Computed values

the Sc3As2Se(105) surface (Immm) was studied in r2SCAN, where its E_vac − EF equals 3.43 eV.
Within r2SCAN, the LiSrCd4(11-24) surface (P6/mmm) is found to have an E_vac − EF of 3.30 eV.
the Ti3Co5(221) surface (Cmmm) was studied in r2SCAN, where its E_vac − EF equals 4.38 eV.
The (10-1) surface of Y6RhS5 (C2/m) was studied in r2SCAN, where its E_vac − EF equals 2.85 eV.
Within r2SCAN, the ScPd(110) surface (Pm-3m) is found to have an E_vac − EF of 3.61 eV.
Within r2SCAN, the Fe8Ga(101) surface (I4/mmm) is found to have an E_vac − EF of 4.04 eV.
Within r2SCAN, the Y2GaTe(10-11) surface (R-3m) is found to have an E_vac − EF of 3.45 eV.
Within r2SCAN, the (10-13) surface of Fe2Co3Al (P-3m1) is found to have an E_vac − EF of 4.57 eV.
Within r2SCAN, the CaNb2N3(10-10) surface (P63/mcm) is found to have an E_vac − EF of 2.82 eV.
Within r2SCAN, the Ti2CAs(10-12) surface (P63/mmc) is found to have an E_vac − EF of 3.37 eV.
Within r2SCAN, the LiCu6(11-20) surface (R-3) is found to have an E_vac − EF of 3.60 eV.
The (211) surface of Sc2ZnGe2 (P4/mbm) was studied in r2SCAN, where its E_vac − EF equals 3.98 eV.
The (01-12) surface of Fe2Ge3 (R-3c) was studied in r2SCAN, where its E_vac − EF equals 4.60 eV.
the Ba2Cd6Sn3(10-10) surface (P-62m) was studied in r2SCAN, where its E_vac − EF equals 3.02 eV.
Within r2SCAN, the Ti5CuBi3(11-20) surface (P63/mcm) is found to have an E_vac − EF of 4.00 eV.
Within r2SCAN, the NiRh2(013) surface (Immm) is found to have an E_vac − EF of 5.00 eV.
Within r2SCAN, the half-Heusler MgCuSb(110) surface (F-43m) is found to have an E_vac − EF of 3.92 eV.
Within r2SCAN, the V3Sn(211) surface (Pm-3n) is found to have an E_vac − EF of 4.22 eV.
Within r2SCAN, the Ca3Ni4Si4(110) surface (I-43m) (spin-paired calculation) is found to have an E_vac − EF of 2.92 eV.
the Mn4RuAl5(121) surface (P4/m) was studied in r2SCAN, where its E_vac − EF equals 4.60 eV.
the Pr2InN(041) surface (Cmcm) was studied in r2SCAN, where its E_vac − EF equals 3.33 eV.
Within r2SCAN, the (11-3) surface of HfZr4O (C2/c) is found to have an E_vac − EF of 3.33 eV.
The (021) surface of W3B (Cmcm) was studied in r2SCAN, where its E_vac − EF equals 4.84 eV.
The (010) surface of La2GeSi2 (Cmcm) was studied in r2SCAN, where its E_vac − EF equals 2.30 eV.
Within r2SCAN, the Sc5In2O2(011) surface (Imma) is found to have an E_vac − EF of 3.54 eV.
The (010) surface of Ba6Ag2Zn (Fmmm) was studied in r2SCAN, where its E_vac − EF equals 2.76 eV.
Within r2SCAN, the Ni6Zn5Al(20-1) surface (P2/m) (spin-paired calculation) is found to have an E_vac − EF of 4.86 eV.
Within r2SCAN, the Pr4Ni3C5(001) surface (C2/m) (spin-paired calculation) is found to have an E_vac − EF of 2.01 eV.
the Fe2CoSn3(010) surface (Cmmm) was studied in r2SCAN, where its E_vac − EF equals 4.33 eV.
Within r2SCAN+rVV10, the Hf2ZnN(021) surface (Cmcm) is found to have an E_vac − EF of 3.98 eV.
the MnPd2As(331) surface (Fm-3m) was studied in r2SCAN, where its E_vac − EF equals 4.67 eV.
the Sc3CoSi2(201) surface (Pnma) was studied in r2SCAN, where its E_vac − EF equals 3.76 eV.